- amorphous InGaZnO<sub>4</sub>, O atom (bonded to 1 In, 1 Ga and 1 Zn; 3.08 Å from the defect) at an O vacancy with one H 4.2 Å away (charge -1; as H on metal; the missing O was bonded to 2 In, 1 Ga and 1 Zn; the metals nearest to the vacant site are In at 1.6 Å, In at 2.0 Å, Zn at 2.2 Å, Ga at 3.3 Å and Ga at 3.4 Å): LAK on r2SCAN geometries (remark: such values missed their lab check; a learned potential made the glass; metals trap two of the electrons, and in HSE06 such forms are almost never as stable as charge +1) nuclear quadrupole coupling constant C_Q of ¹⁷O 4.41 MHz
- uncovered (111) face of aluminum, C atom (in C12H10Co2O6; bonded to 2 C and 2 Co) of reacted dicobalt hexacarbonyl tert-butylacetylene (rearranged), coverage 0.91 × 10¹⁴ cm⁻²: PBEsol ΔSCF on r2SCAN+rVV10 geometries (remark: not checked against measurements; other products may be lower; a charge-transfer final state, so the main line may lie higher) core-level C 1s binding-energy shift (relative to C bonded to 2 C and 2 Co in gaseous CCTBA, after adding the adsorbate-free surface's work function) -2.15 eV
- the reactant complex of the gas-phase protolysis Mo(NH2)2F4 + NH3 → Mo(NH2)3F3 + HF, singlet: ωB97X-D3(BJ) H–F separation for the bond created by the reaction 2.19 angstrom, MBO of the H–F bond that forms in the reaction 0.00
- gaseous Hf(NEtMe)3, name: tris(ethylmethylamido)hafnium: binary-encounter-Bethe (BEB) theory on G0W0 levels//ωB97X-D3(BJ) (remark: not checked against measurements) total cross section for ionization by electron impact at 50 eV 39.6 Å², total cross section for ionization by electron impact at 70 eV 41.3 Å², total cross section for ionization by electron impact at 100 eV 39.8 Å², total cross section for ionization by electron impact at 200 eV 31.1 Å², total cross section for ionization by electron impact at 500 eV 18.1 Å², total cross section for ionization by electron impact at 1000 eV 10.9 Å²
- Mg interstitial in a-Ta<sub>36</sub>Si<sub>14</sub>N<sub>50</sub>, starting positions at the largest voids, after relaxation, mean over sites: RPBE on r2SCAN geometries (remark: the same calculation in r2SCAN missed its lab check; a learned potential made the glass; some hops end in hardly any well; the glass settled further at some sites; an estimate, as the glass settled further at some sites; single hops understate the barrier to diffusion) E<sub>sol</sub> at the saddle point of the easiest hop, referenced to bulk Mg 1.60 eV
- amorphous In-Ga-O with In:Ga = 3:1, hydroxyl's O at interstitial H (charge +1): r2SCAN with half a core hole (remark: such values missed their lab check; a learned potential made the glass; some sites aren't minima in HSE06; some sites include a lasting rearrangement of the glass) site-averaged O K-edge onset shift ΔE<sub>onset</sub> for O bonded to 2 In and 1 Ga (9 sites, relative to the same atom in the defect-free cell) 2.06 eV, per-atom defect-induced shift of the O K-edge onset, averaged over the 17 O sites coordinated by 3 In 2.01 eV, site-averaged O K-edge onset shift ΔE<sub>onset</sub> for O bonded to 1 In and 1 Ga (3 sites, relative to the same atom in the defect-free cell) 2.07 eV, defect-induced shift of the O K-edge XANES centroid for the same atom (mean of 33 sites) 1.44 eV, ΔE<sub>centroid</sub> (O K-edge XAS, same atom with defect minus without, min over 33 sites) 1.02 eV, shift in the centre of gravity of the O K-edge absorption with respect to the same atom in the absence of the defect, maximum across 33 sites 2.02 eV
- MoP (#187), C<sub>i</sub>, preferred site, C from CH<sub>4</sub> with H<sub>2</sub> evolution: r2SCAN+rVV10 on rescaled r2SCAN geometries (remark: not checked against measurements) solution energy without ZPE correction 5.16 eV, energy of solution corrected for zero-point vibrations using r2SCAN frequencies 4.59 eV
- amorphous Ga-Zn-O with Ga:Zn = 1:5, Zn atom (bonded to 4 O; 3.61 Å from the defect) at an O vacancy (charge 0; the missing O was bonded to 4 Zn; nearest metals Zn at 1.5 Å, Zn at 1.8 Å, Zn at 1.9 Å, Zn at 2.5 Å and Zn at 3.3 Å): r²SCAN (remark: not checked against measurements; a learned potential made the glass; with the core hole its sign may differ) initial-state Zn 1s core-level binding energy shift relative to the Zn average in the defect-free film -0.24 eV, Zn 1s BE shift (initial state only, same atom, defective minus pristine) 0.29 eV
- Mo interstitial in a-MgAl<sub>2</sub>O<sub>4</sub>, E<sub>F</sub> = E<sub>CBM</sub> − E<sub>g</sub>/2: PBEsol on r2SCAN geometries (remark: not checked against measurements; a learned potential made the glass; a higher charge may be more stable) preferred charge state 3 e
- isolated V adatom at a close-packed step of the V(110) surface: transition-state theory on PBEsol (remark: the same calculation in r2SCAN+rVV10 missed its lab check on barriers; functionals disagree on its spin) Γ<sub>hop</sub> per path on the terrace at 25 °C 3.7e+10 s⁻¹, Γ<sub>hop</sub> per path on the terrace at 100 °C 8.5e+10 s⁻¹
- reaction Si2H6* → SiH3SiH2* + H* on Si-terminated C54-TiSi2(111) precovered with 3.9 (Cp) per nm², surface cell area 1.82 nm²: r2SCAN+rVV10//rev-vdW-DF2 (remark: the same calculation in rev-vdW-DF2 missed its lab check on clean surfaces' barriers; the layer has a lower arrangement that the search missed; the saddle has no imaginary mode on a rigid slab; getting through the layer probably has a higher barrier) E<sub>a</sub> from the adsorbed reactant 0.75 eV, E<sub>TS</sub> − E(gas-phase reactant) 0.39 eV
- α-quartz SiO<sub>2</sub>, Pb<sub>Si</sub>, charge -1, spin 1/2, about C1 symmetry, nucleus: Si with 4 O at 1.57 to 1.63 Å, 3.39 Å from the atom with the most spin: PBEsol on HSE06 geometries (remark: the isotropic part lacks core polarization) ²⁹Si isotropic hyperfine coupling constant -16.0 MHz, A<sub>dip</sub>(²⁹Si) (A∥ = A<sub>iso</sub> + 2A_dip) -1.36 MHz
- amorphous In-Zn-O with In:Zn = 1:3, O atom (neighbours Zn at 1.96 Å (which has 4 O), Zn at 2.01 Å (4 O), Zn at 2.03 Å (4 O), In at 2.14 Å (5 O)), defect-free quenched configuration #7: LAK ΔSCF on r2SCAN geometries (remark: not checked against measurements; a learned potential made the glass) O 1s core-level binding energy shift relative to the O average in the defect-free film 0.51 eV
- slab model of the orthorhombic Pca21 HfO<sub>2</sub> (101) surface (free-standing, 8 cation layers), polar axis along c, 3 HCl adsorbed on each surface per 36 Å² cell: r2SCAN+rVV10 (remark: not checked against measurements; it may have no barrier to the lower form; sensitive to the arrangement of H; only metastable) vacuum level difference between the polar faces (positive minus negative) -0.60 eV
- Ar impurity at the Σ5 (310)[001] symmetric tilt grain boundary in face-centered cubic Cu, Cu substitutional site, 1.5 Å off the boundary plane, 1 solute/0.81 nm²: r²SCAN (remark: this method missed its lab check; the solute relaxes over 1 Å off that site) segregation energy from substitutional solution in bulk copper (negative when the solute is bound) -1.43 eV
- wz-CdS (P6_3mc) with Br substituting on 6.25% of the S sites, 1.2×10²¹ cm⁻³, non-SOC calculation, ordered array of charge-neutral dopants, undoped r2SCAN+rVV10 cell parameters: LAK on r2SCAN geometries (remark: the same calculation in HSE06 missed its lab check) calculated shift in bandgap energy from the undoped to the doped crystal (host-like band edges) -0.059 eV
- otherwise H-covered Si(001)-2×1, reaction GeCl3* + H* → GeCl2* + HCl(g) (elimination from an adsorbed fragment; the group's Cl leaves with the other site's H) at the two atoms of one dimer (Si-GeCl3 and Si-H), 2.36 nm² cell: r2SCAN+rVV10 (remark: its k-points omit Γ, so the gap may be too wide) calculated thin-slab band gap with surface states for the starting surface 1.95 eV
- amorphous InGaZnO_x (In/Ga/Zn molar ratio 3/2/1), Zn atom (bonded to 4 O; 3.29 Å from the defect) at an O vacancy holding one H (charge +1; as H on metal; the missing O was bonded to 1 In, 2 Ga and 1 Zn; nearest metals Ga at 1.8 Å, In at 2.0 Å, Ga at 2.6 Å, Zn at 3.1 Å and Ga at 3.2 Å): r²SCAN (remark: not checked against measurements; a learned potential made the glass; without the cell's charged background, about 0.2 eV higher per unit of positive charge; with the core hole its sign may differ) initial-state Zn 1s core-level binding energy shift relative to the Zn average in the defect-free film 0.13 eV, Zn 1s BE shift (initial state only, same atom, defective minus pristine) -0.08 eV
- V diffusion along the Σ7 (21-30)[0001] symmetric tilt grain boundary in hcp Ru: RPBE (remark: the same calculation in r2SCAN missed its lab check) relative energy of substitutional V, referenced to the most stable V state there 0.00 eV, energy of substitutional V paired with an Ru-site vacancy, relative to the lowest-energy V state there 1.14 eV, energy difference between the V interstitial or interstitialcy and the most stable state of V there 1.20 eV
- substitutional defect Nb_Pt in an unsupported 1T-PtS<sub>2</sub> sheet one monolayer thick: rev-vdW-DF2 (remark: a lower bound, as the guest's own compounds aren't counted; not checked against measurements) defect formation energy in the neutral charge state, Pt-rich limit, bulk bcc Nb as the Nb reservoir -1.01 eV, defect formation energy in the neutral charge state, S-rich limit, bulk bcc Nb as the Nb reservoir -2.00 eV
- Sb4 cluster adsorbed on clean RuAl(110), energetically preferred 3D or upright adsorption geometry: GGA-PBEsol minimum Sb-Sb interatomic distance in the cluster 2.84 angstrom, shortest adsorbate–Ru(surface) distance 2.56 angstrom, net Bader charge of the cluster 0.01 e, net Hirshfeld spin moment of the cluster 0.0 μB, cluster–substrate binding energy excluding the relaxation of the detached cluster (positive = bound) 8.16 eV
- product complex of the gas-phase ligand exchange Zr(N(CH3)2)4 + AlH3 → ZrH(N(CH3)2)3 + AlH2(N(CH3)2), singlet state: ωB97X-D3(BJ) Al–N separation for the bond created by the reaction 1.92 angstrom, MBO of the Al–N bond that forms in the reaction 0.66
- SiO<sub>2</sub>/4H-SiC(1-100), O atom (bonded to 1 C at 1.18 Å; bonded to the added C; 2.0 Å into the amorphous SiO2 from the interface) at interstitial C (charge -1; spin moment 1 μB; 1.1 Å into the amorphous SiO2 from the interface) in a stack: PBEsol ΔSCF on HSE06 geometries (remark: atoms' shifts narrowly missed their lab check; one small model of the interface; the mean of any spin-split line; includes a wider rearrangement of the stack; atoms move off their sites) O 1s BE shift (reference: mean peak position inside the amorphous SiO<sub>2</sub>, defect absent) -0.79 eV
- bare β-Si3N4(0001), N atom (bonded to 2 C and Zr) of intact adsorbed Zr(NMe2)4, coverage 0.67 per nm²: r2SCAN+rVV10 (remark: the surface is metastable, as it has a lower form; partly dissociated, with a bond stretched by over 18%) nitrogen–carbon bond length 1.45 angstrom, nitrogen–zirconium bond length 2.13 angstrom, Δz above the uppermost heavy atom of the adsorbate-free surface 3.2 angstrom